{"formula": "CrI3", "case": "substitutional titanium impurity at the chromium site in a sheet, substituted fraction x = 1/8", "xc": "HSE06 hybrid DFT", "calculated E_gap (HOMO-LUMO) [eV]": 2.067, "M_tot per cell [μ_B]": 22, "largest on-site spin moment [μ_B]": 3.305}
{"formula": "tetragonal Ta2Si", "sg": "No. 140", "case": "substitutional iron impurity at the silicon site, substituted fraction x = 1/8", "xc": "LAK", "D(E) averaged from about 0.4 eV below to about 0.4 eV above E_F [states/eV per atom]": 0.509}